compound & symmetry & functional & excess of the least direct gap over the band gap by DD-r2SCANH [eV] \\
\hline
Na2Sn2S3 & Cm & DD-r²SCANH with spin-orbit coupling & 0.05 \\